First-principles data

crystal & space group & system & functional & remark & result \\
\hline
Ta on Ni's site in amorphous Ni50Zr50 & - & mean over sites & r²SCAN & a learned potential made the glass & Bader charge of Ta -0.78 e; Bader volume of Ta 23.3 Å³; magnetic moment of Ta 0 μB; distance from Ta to its nearest atom 2.55 Å \\
bare Ta(110) & - & surface Ta atom (bonded to H and 10 Ta, and to C of the adsorbate; 0.1 Å above the adsorbate-free surface's top heavy atom; one of 2 alike) beside the adsorbed product of the step OMe* → H2C=O* + H* (earlier: OMe is adsorbed alone), coverage 0.81 per nm² & r²SCAN on r²SCAN+rVV10 geometries & the product may have lower forms & Bader charge of Ta (ground state) 0.39 e; Bader charge of Ta (with the core hole, counting its charge) -0.33 e; range of the initial-state Ta 4f7/2 shifts over the like atoms (highest less lowest) 0.06 eV \\
Ta atom occupying an Nb site in amorphous NbN & - & average over sites & r²SCAN & a learned potential made the glass & Bader charge of Ta 1.74 e; Bader volume of Ta 12.7 Å³; magnetic moment of Ta 0 μB; distance from Ta to its nearest atom 2.12 Å \\
Si(100)-(2×1), with one F on each dimer atom & - & Ta atom (bonded to 5 Cl, and to F of the surface) of intact adsorbed TaCl5, coverage 0.85 per nm² & r²SCAN on r²SCAN+rVV10 geometries & - & Bader charge of Ta (ground state) 2.53 e \\
ordered Hf$_{0.5}$Zr$_{0.5}$O$_{2}$ & Pc & lanthanum–tantalum complex (La$_\text{Zr}$–Ta$_\text{Hf}$), polar orthorhombic phase, Hf and Zr in alternate (001) planes, charge 0, atom: Ta with 7 O at 1.93 to 2.30 Å, part of the defect & r²SCAN & - & Bader charge of Ta (ground state) 2.92 e \\
clean cubic TaN(100) in a distorted geometry & - & surface Ta atom (bonded to 5 N and H, and to C of the adsorbate; 0.7 Å below the adsorbate-free surface's top heavy atom) beside intact adsorbed Pt(MeCp)Me3, coverage = 0.65/nm2 & r²SCAN on r²SCAN+rVV10 geometries & the thin slab distorts; the surface is metastable, as it has a lower form; partly dissociated, with a bond stretched by over 18% & Bader charge of Ta (ground state) 1.89 e; Bader charge of Ta (with the core hole, counting its charge) 1.39 e \\
an extra Ta atom in amorphous Si2N2O & - & charge 0, mean over cells & r²SCAN & a learned potential made the glass; a saddle is unconfirmed & Bader charge of Ta (at the transition state of migration) 1.57 e; net spin moment (at the transition state of migration) 1 μB; distance from Ta to its nearest atom (at the transition state of migration) 2.00 Å; strain energy of the glass (at the transition state of migration) 8.87 eV \\
Ru & P63/mmc & cleavage through a sheet of Ta on Ru sites in the (0001) plane, 15.79 Ta per nm² or 1 per primitive cell of the plane, neutral cell, cut between atomic planes 2.13 Å apart, with Ta on the relaxed surface after cleaving & r²SCAN & may be of another magnetic state & Bader charge of Ta 0.28 e; shortest Ta-Ta distance 2.704 Å; height of Ta above the outermost host atom 2.34 Å \\
tungsten & Pm$\bar{3}$n & substitutional tantalum atom, most favorable crystallographically distinct site & r²SCAN & - & Bader charge of Ta 0.88 e; magnetic moment of Ta 0 μB; relaxation volume 1.8 Å³; shortest Ta-W distance 2.55 Å \\
bare Ge(100), with buckled dimers (p(2×2)) & - & Ta atom (bonded to 5 Cl, and to Ge of the surface) of intact adsorbed TaCl5, coverage 0.78 per nm² & r²SCAN on r²SCAN+rVV10 geometries & less sure, as electrons probably drifted into a level that the hole pulls down & Bader charge of Ta (with the core hole, counting its charge) 1.85 e; adsorbate's gain of Bader electrons with the core hole (which overstates the charge transfer) 0.76 \\
Ta interstitial in a-SiO$_{2}$ & - & charge q = +1, average of all cells & r²SCAN & a learned potential made the glass & Bader charge of Ta (at the start of migration) 2.20 e; net spin moment (at the start of migration) 0.5 μB; distance from Ta to its nearest atom (at the start of migration) 1.87 Å; strain energy of the glass (at the start of migration) 11.95 eV \\
Si$_{0.5}$Ge$_{0.5}$(100)-(2×1) with the dangling bond of every dimer atom saturated by one H & - & Ta atom (bonded to H and 5 Cl) of intact adsorbed TaCl5, coverage = 0.82/nm2 & r²SCAN on r²SCAN+rVV10 geometries & one random arrangement of the alloy; less sure, as electrons probably drifted into a level that the hole pulls down & Bader charge of Ta (with the core hole, counting its charge) 2.14 e; adsorbate's gain of Bader electrons with the core hole (which overstates the charge transfer) 0.31 \\
Ti3SiC2 & P63/mmc & Ta migration by the vacancy mechanism, starting from Ta on Si's site and a vacancy of Si, whose lowest pair has Ta moved to Ti's site & r²SCAN & - & Bader charge of Ta (in the lowest state) 1.27 e; magnetic moment of Ta (in the lowest state) 0.02 μB; relaxation volume (in the lowest state) 7.3 Å³; shortest Ta-C distance (in the lowest state) 2.10 Å; shortest Ta-Si distance (in the lowest state) 2.67 Å \\